CCSD(T)//PBE0-D3(BJ) gives the gas-phase reaction Hf(vinyl)(NMe2)3 → HfH(NMe2)3 + C2H2 (remark: not checked against measurements) a heat of reaction at 298 K (ΔH, negative if exothermic) of 176.0 kJ/mol.